Computed values

V3Mo2 [R-3m], -3% uniaxial strain along [11-20]; PET-OMat-S (machine-learned potential); E_strain 4.572 meV per atom; uniaxial stress (+ tensile, − compressive) -3.711 GPa
Cd2Nb2O7 [C2/m]; HSE06; theoretical density 5.079 g/cc; mean nearest-neighbour (NN) spacing 1.919 Å; lattice constant a 6.760 Å; unit-cell parameter b 9.460 Å; c lattice constant 5.447 Å; β (conventional cell) 101.2 deg [measured: Cd2Nb2O7 (cubic, Fd-3m): density 6.28 g/cm³ (298 K)]
SrMn2F6 [P-31m]; mBJ; largest local magnetic moment (spin contribution) 4.649 μB
MgTi3C [Pm-3m]; WC; cell volume per atom 15.0 Å³ per atom